rock-salt ScN by r2SCAN → net magnetization 0.00 μ_B/atom
CsRh5IrAl4Te2 [Pmmm] by r2SCAN → heat of formation -0.93 eV atom⁻¹
LiZn5Ti12O30 (130) surface [Cm] by r2SCAN (remark: may be polar) → surface energy per unit area 0.85 J m-2
ordered SrTe0.2Se0.8 [R-3m], neutral vacancy on the Se sublattice by r2SCAN+rVV10 → total magnetic moment difference (cell with one vacancy minus perfect cell) 0.00 μB
CuGe2BP4 [I-4] by r2SCAN+rVV10 → calculated density 4.24 g cm⁻³, ΔE vs. competing phases 76 meV per atom, atomization energy per atom 4.24 eV atom⁻¹
AgVMoTeO8 [P-1] by r2SCAN → calculated density 4.52 g cm⁻³, ΔE vs. competing phases 24 meV per atom, atomization energy per atom 4.89 eV atom⁻¹
Cs8Hf2Zr2Ti11GeO35Te [P1] by r2SCAN → mean atomic volume 18.4 Å³/atom
TcSi (210) surface [Pm-3m] by r2SCAN → surface energy per unit area 2.19 J m-2